Simulation summary

| Formula | System | Theory | Remark | ⁶⁷Zn quadrupole coupling constant (C_Q) [MHz] |
|---|---|---|---|---|
| a-InGaZnO4 | Zn atom (bonded to 4 O; 3.62 Å from the defect) at interstitial H (charge -1; as a hydroxyl; nearest metals Zn at 2.5 Å, Ga at 2.6 Å, Ga at 2.6 Å, Zn at 2.7 Å and In at 3.0 Å) | HSE06 on r2SCAN geometries | such values missed their lab check; a learned potential made the glass; it may ionize in a larger cell; metals trap two of the electrons, and in HSE06 such forms are almost never as stable as charge +1; includes a lasting rearrangement of the glass; the sign means little, as η is near 1 | 21.9 |